Computed values

Crystal & Space group & experiment & Functional & Result \\
\hline
Ce$_4$Fe$_3$B$_6$ & R$\bar{3}$m & - & r2SCAN & density 7.34 g/cm³; energy above competing phases 17 meV/atom; cohesive energy 5.53 eV/atom; states at Fermi level 0.64 per eV per atom \\
Ba2MgO2Cl2 & I4/mmm & - & r2SCAN & density 4.67 g/cm³; energy above competing phases 52 meV/atom; cohesive energy 4.90 eV/atom \\
HoSF & P4/nmm & density 7.46 g/cm³ (tetragonal PbFCl type, X-ray density) & r2SCAN & density 7.52 g/cm³; energy above competing phases -15 meV/atom \\
eskolaite (Cr$_2$O$_3$) & - & density 5.22 g/cm³ (eskolaite), cohesive energy 2680.4 kJ/mol (standard enthalpy of atomisation at 298 K) & r2SCAN & density 5.24 g/cm³; energy above competing phases -170 meV/atom; cohesive energy 5.52 eV/atom \\